Compound & Space group & System & Method & Remark & Result \\
\hline
InGaZnO$_4$ in the amorphous state & - & O atom (bonded to 1 In, 2 Ga and 1 Zn; 3.86 Å from the defect) at an O vacancy (charge +2; the missing O was bonded to 1 In, 1 Ga and 1 Zn; nearest metals Ga at 2.1 Å, Zn at 2.1 Å, In at 2.5 Å, Ga at 3.0 Å and Zn at 3.4 Å) & DFT (r2SCAN) & such values missed their lab check; a learned potential made the glass; the sign means little, as η is near 1 & ¹⁷O QCC (C_Q) -2.58 MHz; electric-field-gradient (EFG) asymmetry η 0.92 \\
the third intermediate in the aqueous cleavage of the Si-O bond of Si(NHSiH3)(OSiH3)(OH)-OSiH3 (a cluster model of silicon oxynitride) by HF & - & 3 further explicit waters, etchant at 1 mol/L, associative path; at this point: adduct & ωB97M-V/SMD//B3LYP-D4 & - & Si–O(leaving group) Wiberg bond index 0.39; IAO partial charge of the central Si 1.87 e; IAO charge on the leaving O -0.85 e; new-bond Si–F Wiberg index 0.49 \\
N dangling bond (backed by three Ga) with added H near the interface of SiO2 on the polar faces of GaN & - & interface 2 (SiO$_2$ on N-polar GaN(000$\bar{1}$)), 1.0 Å into the GaN & hybrid DFT (HSE06) & one site in one model & integrated spin density in charge state 0 0.00 μB \\
the gas-phase dissociation SiH2I2⁺ (rearranged) → SiH2I⁺ + I & - & - & ωB97M-V//ωB97X-D3(BJ) & not checked against measurements & ΔE of dissociation at 0 K 1.30 eV \\
*CHNHC → *CHNC + *H over Ru(10$\bar{1}$1) & - & - & rev-vdW-DF2 & not checked against measurements & surface reaction energy ΔE, each adsorbate in its own cell -0.07 eV \\
magnesium- and zirconium-codoped wurtzite Al$_{0.75}$Sc$_{0.25}$N, with 8.33% and 8.33% of cation sites occupied, respectively & - & zero stress, one Al$_{28}$Sc$_{12}$Zr$_4$Mg$_4$N$_{48}$ special quasirandom structure (SQS) & DFT (r2SCAN) & not checked against measurements & a lattice parameter 3.303 Å; cell length c 5.017 Å \\
Ti(NH$_3$)Br$_4$ adsorbed on the N/Ti-terminated TiN(100) surface & - & - & optB88-vdW//rev-vdW-DF2 & the same calculation in rev-vdW-DF2 missed its lab check & formation energy referenced to solid Ti and gas-phase HBr, NH$_3$ and H$_2$ -10.04 eV \\
N$_2$H$_4$ adsorbed on NH-precovered Ir(111) with 7.8 NH per nm² & - & slab area 1.03 × 10⁻¹⁴ cm² per cell & rev-vdW-DF2 & the layer rearranges into a higher form than its reference, and a lower one may exist & shortest N-Ir distance (adsorbate N, surface Ir) 2.16 Å; N-H bond length of the adsorbed species 1.03 Å; r(N–N) within the adsorbate 1.46 Å \\
α-gallium mononitride & - & F at an interstitial site neighboring substitutional Mg on the Ga site ($\mathrm{F_{i}}$–$\mathrm{Mg_{Ga}}$), charge -2, atom: Mg with 1 F at 1.88 Å and 4 N at 2.05 to 2.14 Å, part of the defect & HSE06 ΔSCF on r2SCAN geometries & such values missed their lab check, which had only other elements; the frozen core may make Mg's shifts 10 to 20% too large & ΔE$_B$(Mg 2p) relative to Mg_Ga (q = -1) -0.30 eV \\
Ge(110) with a monolayer of H (one on each outermost Ge atom) & - & etch step (*Ge)(*GeH)2GeH + NH3(g) → (*Ge)(*GeH)GeH(NH2) + *GeH2 (NH3 breaking the Ge-Ge chain bond), simulation box with 1.36 nm² in-plane area & rev-vdW-DF2//r2SCAN+rVV10 & not checked against measurements & adsorption energy ΔE$_{ads}$ of the unreacted species (more negative = more strongly bound) -0.16 eV; energy of reaction (infinitely separated reactants to product) 1.22 eV \\
ferroelectric orthorhombic hafnium dioxide & - & migration of the S interstitial, path: the lowest for long-range travel along one line, charge +2 & DFT (PBEsol) & not checked against measurements & migration energy barrier 0.95 eV \\
the gas-phase dissociative electron attachment e⁻ + Si(nPr)(OMe)2 → Si(nPr)(OMe)⁻ + OCH3 & - & - & CCSD(T)//ωB97X-D3(BJ) & not checked against measurements & thermochemical threshold at 0 K 3.21 eV \\
W substituting for Ga together with added F near the amorphous SiO$_2$/amorphous InGaZnO$_4$ interface (structural model 2) & - & d$_{int}$ = 6.8 Å (in a-InGaZnO$_4$, from interface #1) & DFT (r2SCAN) & one site in one model; includes a wider rearrangement of the stack; not checked against measurements & ΔE$_{pass}$ relative to F$_2$ molecules, E$_F$ at mid-gap of a-InGaZnO$_4$ (negative = exothermic) -2.55 eV; reaction energy of passivation by HF with release of 1/2 H$_2$, Fermi level at midgap of amorphous InGaZnO$_4$ (negative = exothermic) 0.27 eV \\
amorphous 2:1:1 indium-gallium-zinc oxide & - & O atom (bonded to 3 In and 1 Ga; 3.92 Å from the defect) at interstitial H (charge +1; as a hydroxyl; nearest metals In at 2.6 Å, Ga at 2.6 Å, In at 2.6 Å, Ga at 2.6 Å and In at 2.9 Å) & DFT (r2SCAN) & not checked against measurements; a learned potential made the glass; includes a lasting rearrangement of the glass; without the cell's charged background, about 0.2 eV higher per unit of positive charge; with the core hole its sign may differ & initial-state O 1s core-level shift (CLS) from the mean O binding energy in the defect-free film 0.40 eV; initial-state ΔBE(O 1s) vs. the same atom without the defect 0.18 eV \\
2H-WSe2 & P63/mmc & Sn on W's site & r2SCAN+rVV10 with HSE06 band edges & - & most positive stable charge 1 e; lower end of the stable charge-state range -2 e \\
alpha-aluminium oxide & R$\bar{3}$c, No. 167 & native O interstitial ($\mathrm{O_{i}}$), total spin moment of 1 μB in the -1 charge state and 0 μB in the -2 charge state & HISS & one charge is never the lowest (negative U); such values missed their lab check & Franck–Condon shift d$_{FC}$ in charge state -1, from the geometry of charge state -2 3.00 eV; Huang–Rhys factor in charge state -1, starting from the geometry of charge state -2 61; effective phonon energy at charge -1, -1/-2 configuration coordinate 46 meV; Franck–Condon shift d$_{FC}$ in charge state -2, from the geometry of charge state -1 3.21 eV; Huang–Rhys factor in charge state -2, starting from the geometry of charge state -1 59; effective phonon energy at charge -2, -1/-2 configuration coordinate 51 meV \\
amorphous 1:1:4 indium-gallium-zinc oxide & - & O atom (of those within 4 Å) whose 1s level changes most at an O vacancy (charge +2) & LAK with a full core hole on r2SCAN geometries & such values missed their lab check; a learned potential made the glass; some sites include a lasting rearrangement of the glass & site-averaged O K-edge onset shift ΔE$_{onset}$ (16 sites, relative to the same atom in the defect-free cell) -0.22 eV; shift of the O K-edge absorption threshold with respect to the same atom in the absence of the defect, minimum across 16 sites -1.04 eV; shift in the O K-edge onset energy relative to the same atom in the defect-free structure, highest value among 16 sites 0.52 eV; 1σ width of the distribution of O K-edge absorption onset shifts over 16 sites 0.45 eV; shift of the onset of the O K-edge absorption (relative to the same atom without the defect, mean over the 4 sites where it's bonded to 1 In, 1 Ga and 1 Zn) -0.36 eV; shift of the onset of the O K-edge absorption (relative to the same atom without the defect, mean over the 3 sites where it's bonded to 4 Zn) -0.15 eV \\
extra Ca atom in organosilicate glass (SiCOH) with CH$_2$ as a quarter of its bridges & - & ε$_F$ = E$_g$/2, referenced to the VBM & DD-PBE0 on r2SCAN geometries & not checked against measurements; the glass is a bond-switching model & ground-state charge state 2 e \\
gas-phase ion-pair formation e⁻ + EtPO3H2 → CH3CH2PO2OH⁺ (rearranged) + H⁻ + e⁻ & - & parent molecule: ethylphosphonic acid & PBE0-D3(BJ)//ωB97X-D3(BJ) & not checked against measurements & thermochemical threshold at 0 K 11.60 eV \\
methyl-functionalized amorphous SiO$_2$ (model of SiOCH) with 2.8 Si-CH$_3$/nm² and 1.4 OH/nm² & - & reaction OH* + OctSH → C8H17S* + H2O (OctSH = 1-octanethiol), lateral cell area 2.90 nm², under 10 Pa of gas & transition-state theory on rev-vdW-DF2//r2SCAN+rVV10 & this method missed its lab check on sticking probabilities; one patch of a glass that a learned potential made; the slab may have a lower form & log10 of the net rate per site in s⁻¹ at 150 °C, for this reaction in the absence of competing ones -12.0; log10 of the net rate per site in s⁻¹ at 250 °C, for this reaction in the absence of competing ones -10.4; log10 of the net rate per site in s⁻¹ at 350 °C, for this reaction in the absence of competing ones -9.3; log10 of the net rate per site in s⁻¹ at 450 °C, for this reaction in the absence of competing ones -8.4 \\
Mo(110) (clean) vs. a-SiO$_2$ (4.1 OH nm⁻²) & - & initial uptake of Mo(CO)6 after the inhibitor acetylacetone (enol) (100 Pa; a full layer wherever it stays), under 10 Pa of precursor & transition-state theory on optB88-vdW//r2SCAN+rVV10 (no better than guessing on published processes) & r2SCAN+rVV10 missed its lab check on sticking probabilities; first steps on ideal surfaces, not a film's selectivity; one patch of a glass that a learned potential made; the limits are for a further step that takes 1 s or no time; the slab has a lower form; this approach missed its lab check on selectivity; uptake on Mo(110) is rough & lower limit of log10 of the uptake-rate ratio Mo(110)/SiO$_2$ at 150 °C -16.6; lower limit of log10 of the uptake-rate ratio Mo(110)/SiO$_2$ at 250 °C -15.5; lower limit of log10 of the uptake-rate ratio Mo(110)/SiO$_2$ at 350 °C -13.5; upper limit of log10 of the uptake rate on Mo(110) over that on SiO$_2$ at 150 °C -9.0; upper limit of log10 of the uptake rate on Mo(110) over that on SiO$_2$ at 250 °C -7.9; upper limit of log10 of the uptake rate on Mo(110) over that on SiO$_2$ at 350 °C -7.1 \\
a-SiCN:H (39 at.% H, Si$_{36}$N$_{22}$C$_{28}$H$_{54}$) & - & one HF molecule, most stable site in a single supercell, center 2.23 Å from the nearest unperturbed host atom, shortest guest–host distance d(H–N) = 1.54 Å & rev-vdW-DF2 on r2SCAN+rVV10 geometries & not checked against measurements; the glass is a bond-switching model; for the intact gas, which may also react with the glass & incorporation energy relative to the isolated gas species (negative if bound) -0.83 eV \\
4H-carborundum & - & substitutional Mg on the Si site ($\mathrm{Mg_{Si}}$), charge-state-specific ground-state geometry & DD-r2SCAN & not checked against measurements & relaxation volume ΔV$_{rel}$ of the -1 charge state, Fermi energy at the valence band edge 7.8 Å3; charge-state -1 relaxation volume, Fermi level pinned to the conduction band edge 7.3 Å3; ∂E^f/∂ε$_{biax}$, (001) plane, tensile ε > 0, q = -1, E$_F$ = VBM -166 meV/%; strain derivative of the defect formation energy for uniaxial stress along [100] (tensile strain positive), charge state -1, E$_F$ at the VBM, minimum over defect orientations -100 meV/%; formation energy change per unit tensile strain under [100] uniaxial stress, highest value over orientations, q = -1, E$_F$ at the valence band maximum -49 meV/% \\
an isolated pair of neutral Rb and Re atoms & - & lowest electronic state found, head-on collision, by centre-of-mass energy & scalar-relativistic PBE0 & not checked against measurements & r$_{min}$(E = 300 eV) 0.941 Å; r$_{min}$(E = 1000 eV) 0.694 Å; r$_{min}$(E = 3000 eV) 0.512 Å \\